Simulation summary

Crystal & System & Theory & Remark & Log10 of the rate constant of the reaction from the adsorbed state in s⁻¹ (250 °C) \\
\hline
TiN(111), with a full layer of O in the places of the next N, and H on one O in three, carrying the product of O-H* + Ru(dmbd)(CO)3 → O-Ru(CO)3(dmbd·H)* & reaction Ru(CO)3(dmbd·H)* + H2 → RuH(CO)3(dmbd·H)* + H* (with that H on an atom that held the fragment), lateral cell area 0.93 nm², under 10 Pa of gas & transition-state theory on optB88-vdW//r2SCAN+rVV10 & not checked against measurements; includes a rearrangement of the surface; with estimated vibrations & 12.3 \\